DFT results

Formula  Case  Theory  Remark  Result
aqueous cleavage of the Zn-O bond of Zn(OH)(H2O)2-OSn(OH)3 (a cluster model of an oxide of In, Ga, Zn or Sn, such as IGZO or ITO) by HF with H3O⁺  3 further explicit waters, etchant at 1 mol/L, its parts already together, a path on which the metal first binds the new group  ωB97M-V/C-PCM//B3LYP-D4  this method missed its lab check; the change with temperature is unreliable; the metal has fewer neighbors than in many solids, so may react far more easily than its film; the metal may hold too few waters; ωB97M-V's barriers on metals are below measured ones; forms with a further bridge, which can be much lower, were left out  log10 of the per-bond transition state theory rate in s⁻¹ at 80 °C with 1 M preformed etchant complex 10.6
Ge-Ge bond cleavage in Ge(GeH₃)F₂-GeH₃ (a cluster model of germanium) by HF₂⁻ in aqueous solution  3 further explicit waters, etchant at 1 mol/L, associative path  r2SCAN-D4/SMD//B3LYP-D4  this method missed its lab check; the change with temperature is unreliable; the vibrations don't confirm a saddle; B3LYP-D4 and ωB97M-V disagree, so the saddle may be misplaced; ωB97M-V's barriers for Ge and SiGe are far above those from measured etch rates  common logarithm of the transition-state theory (TST) rate per bond per second in 1 molar etchant at 80 °C -7.2
aqueous cleavage of the Si-C bond of Si(OH)3-CH2NH2 (a cluster model of a low-k film, as made or after a plasma) by HF  3 further explicit waters, etchant at 1 mol/L, associative path  r2SCAN-D4/SMD//B3LYP-D4  this method missed its lab check; the change with temperature is unreliable  common logarithm of the transition-state theory (TST) rate per bond per second in 1 molar etchant at 80 °C -4.1
the aqueous cleavage of the Si-Si bond of SiF3-Si(SiH3)3 (a cluster model of silicon) by OH⁻  3 further explicit waters, etchant at 1 mol/L, associative path  ωB97M-V/C-PCM//B3LYP-D4  this method missed its lab check; the change with temperature is unreliable  common logarithm of the transition-state theory (TST) rate per bond per second in 1 molar etchant at 80 °C 4.6
cleavage of the Si–Si bond in the Si cluster model Si(SiH₃)₂(OH)-SiH₃ by aqueous H₂F₃⁻  3 further explicit waters, etchant at 1 mol/L, associative path  r2SCAN-D4/SMD//B3LYP-D4  this method missed its lab check; the change with temperature is unreliable  common logarithm of the transition-state theory (TST) rate per bond per second in 1 molar etchant at 80 °C 0.1
aqueous cleavage of the Sn-O bond of Sn(OH)3-OGa(OH)2(H2O) (a cluster model of an oxide of In, Ga, Zn or Sn, such as IGZO or ITO) by HF2⁻  3 further explicit waters, etchant at 1 mol/L, a path on which the metal first binds the new group  r2SCAN-D4/SMD//B3LYP-D4  this method missed its lab check; the change with temperature is unreliable; the metal has fewer neighbors than in many solids, so may react far more easily than its film; the metal may hold too few waters; ωB97M-V's barriers on metals are below measured ones; forms with a further bridge, which can be much lower, were left out  common logarithm of the transition-state theory (TST) rate per bond per second in 1 molar etchant at 80 °C 6.2
aqueous cleavage of the Hf-N bond of Hf(NH2)3-NHHf(NH2)3 (a cluster model of a nitrogen-rich nitride of Hf) by water  3 further explicit waters, in pure water, hydrolysis  r2SCAN-D4/SMD//B3LYP-D4  this method missed its lab check; the change with temperature is unreliable; the metal has fewer neighbors than in many solids, so may react far more easily than its film; the metal may hold too few waters; ωB97M-V's barriers on metals are below measured ones; forms with a further bridge, which can be much lower, were left out  log₁₀(k_TST/s⁻¹) per bond (pure H₂O, 80 °C) 6.2; log₁₀(k_TST/s⁻¹) per bond (pure H₂O, 160 °C) 7.4
aqueous cleavage of the Zn-O bond of Zn(OH)(H2O)2-OZn(OH)(H2O)2 (a cluster model of an oxide of In, Ga, Zn or Sn, such as IGZO or ITO) by acetic acid  3 further explicit waters, etchant at 1 mol/L, a path on which the metal first binds the new group  PBE0-D3(BJ)/SMD//B3LYP-D4  this method missed its lab check; the change with temperature is unreliable; the metal has fewer neighbors than in many solids, so may react far more easily than its film; the metal may hold too few waters; ωB97M-V's barriers on metals are below measured ones; forms with a further bridge, which can be much lower, were left out  common logarithm of the transition-state theory (TST) rate per bond per second in 1 molar etchant at 80 °C 9.2